Formula  Space group  Case  Theory  Remark  Incompressibility [GPa]
MoWGe2Si2  Amm2  periodic 1/1 multilayer  PET-OMat-S (machine-learned potential)  -  181
ordered AlSb0.5As0.5  P-4m2  periodic 2/2 multilayer  PET-OMAD-S (machine-learned potential)  -  58
Hf4H7O  P-43m  -  SevenNet-l3i5 (machine-learned potential)  -  175
Pb2SSe  P3m1  -  PET-MAD-S 1.6 (machine-learned potential)  -  28
CdHg2Zn3Se3S3  Cm  periodic 1/1 multilayer  MACE-MPA-0 (machine-learned potential)  -  49
FeCo2Mn  P4/mmm  -  MEAM (force field)  -  197
MnFeCo2Pt2Ni2  Pmmm  1 + 1 superlattice  PET-OMat-S (machine-learned potential)  -  155
AlGaAsSb  Pm  periodic 1/1 multilayer  GGA-PBE  -  53
Ir4Pd3Au3  Pmmn  periodic 2/2 multilayer  MACE-MPA-0 (machine-learned potential)  -  197
AgPb  P4/mmm  periodic 1/1 multilayer  GGA-PBEsol  -  67
Zn2GeSe2S2  Fmm2  periodic 1/1 multilayer  PET-MAD-S 1.6+D3(BJ) (machine-learned potential)  -  46
Pd4SnPbGe2  Pm  1 + 1 superlattice  PET-OMat-S (machine-learned potential)  -  103
FeCoPdPtB4  P1  2 + 2 superlattice  SevenNet-0 (machine-learned potential)  doubtful: it relaxed to a cell whose proportions differ from the given one's by over 8%  210
HfZrN2  P-6m2  -  PET-MAD-S 1.6 (machine-learned potential)  -  224
EuSrAgAuAs2  P3m1  periodic 1/1 multilayer  PET-OMat-S (machine-learned potential)  -  53
SrBaHfSnO6  P4/mmm  periodic 2/2 multilayer  MACE-MPA-0 (machine-learned potential)  -  146